Calculated properties

## Ti2MoGe [#123]
r²SCAN results
titanium 3d density of states at the Fermi energy per eV per titanium atom: 0.53
molybdenum 4d density of states at the Fermi energy per eV per molybdenum atom: 0.37
germanium 4s density of states at the Fermi energy per eV per germanium atom: 0.005
germanium 4p density of states at the Fermi energy per eV per germanium atom: 0.028